DFT results

Formula & Symmetry & Case & Theory & Remark & E_vac − E_F [eV] \\
\hline
NiPS3 & C2/m & sheet, 2 layers & PBE+D3(BJ) & not the ground state; doubtful & 5.18 \\
Au2Cu3 & C2/m, No. 12 & (001) surface, film 16.7 angstroms in thickness & PW91 & - & 4.50 \\
Ta3B2 & - & (100) film, about 9 Å thick, with Nb for the outermost Ta & LDA & - & 3.83 \\
NiCuZn2 & Pmmm, No. 47 & (110) surface, film 8.3 angstroms in thickness & r2SCAN & - & 4.80 \\
NbAs2 & C2/m, No. 12 & (100) surface, film 16.4 angstroms in thickness & LDA & - & 4.93 \\
HfZrN2 & P-6m2, No. 187 & (11-20) surface, film 9.5 angstroms in thickness & PBE & - & 3.81 \\
MgIn5 & P-62m, No. 189 & (10-10) surface, film 5.0 angstroms in thickness & PBE & - & 4.00 \\
Ta2ZrN3 & P-62m & (10-10) surface, 13.7 Å film & optB88-vdW & - & 5.13 \\
Ni3Sn2Sb2 & C2/m, No. 12 & (001) surface, film 5.1 angstroms in thickness & r2SCAN & - & 4.32 \\
Mg4InSb & R-3m, No. 166 & (11-20) surface, film 9.5 angstroms in thickness & PBEsol & - & 3.64 \\
TiGeSb & P4/nmm & (100) surface, 7.4 Å film & PBEsol & - & 4.27 \\
delafossite PtCoO2 & - & (11-20) surface, film 8.6 angstroms in thickness & PBE & - & 4.73 \\
MnP-type ZrTe & - & (100) surface, film 14.8 angstroms in thickness & optB88-vdW & - & 4.57 \\
SrSnP & P4/nmm & (110) surface, 9.2 Å film & LDA & - & 3.70 \\
Ni3Ga2Sn2 & C2/m, No. 12 & (001) surface, film 14.7 angstroms in thickness & PBE & - & 4.24 \\
inverse Heusler Mn2CoAl & - & (110) surface, film 4.0 angstroms in thickness & SCAN & - & 4.33 \\